DFT results

When Cu₈Al₃ (No. 12) is calculated with r2SCAN+rVV10, the cell volume per atom is 12 Å³/atom. When HgIn6Te4 (P-1) is calculated with r2SCAN+rVV10, the elongation of the crystal's equilibrium form is 1.01, the flatness of the Wulff polyhedron is 1.05, the relative area of the most exposed facet family in the Wulff construction is 12 %, the area-averaged γ of the equilibrium crystal shape (ECS) is 0.375 J/m2, the energy of formation of a 5 nm nanocrystal is -0.136 eV/atom and the Wulff shape sphericity Ψ is 0.95. When a (10-13)-oriented surface of YPt₂In (No. 194) is calculated with DFT-r2SCAN, the surface energy per unit area is 1.3 J/m2. We ran r2SCAN+rVV10 on Sc₄GeTe₃ (No. 221) and found that its compression modulus is 74 GPa. We ran DFT-r2SCAN on LaY4Ag5 (P4/mmm) and found that its density is 6.99 g/cm^3, its energy relative to the most stable decomposition products is 3 meV per atom, its cohesive energy is 3.79 eV/atom and its total DOS at the Fermi energy is 0.62 per eV per atom. When CaV₂O₄ (No. 70) is calculated with a search for hops corrected in HSE06 (with a learned potential, which alone relaxed some or all structures), the Em (H_i, lowest-barrier path, HSE06) is 0.531 eV. We ran DFT-r2SCAN on a (001)-oriented surface of Ca₂GaSnN (No. 11) and found that its surface energy per unit area is 0.6 J/m2. We ran DFT-r2SCAN on Na₂LiRhH₄ (No. 139) and found that its area-averaged γ of the equilibrium crystal shape (ECS) is 0.46 J/m2, its relative area of the most exposed facet family in the Wulff construction is 72 %, its flatness of the Wulff polyhedron is 1.16, its elongation of the crystal's equilibrium form is 1, its Wulff shape sphericity Ψ is 0.90 and its energy of formation of a 5 nm nanocrystal is -0.312 eV/atom. When CaZrNi₂As₂ (No. 164) is calculated with DFT-r2SCAN, the compression modulus is 109 GPa. When SrCaZn₂ (No. 26) is calculated with DFT-r2SCAN, the formation energy from the elements is -0.2 eV/atom. We ran r2SCAN+rVV10 on a (100)-oriented surface of In₄BiTe₂ (No. 141) and found that its surface energy per unit area is 0.4 J/m2. When YTaGe (No. 129) is calculated with r2SCAN+rVV10, the magnetic moment is 0.2 μB per atom.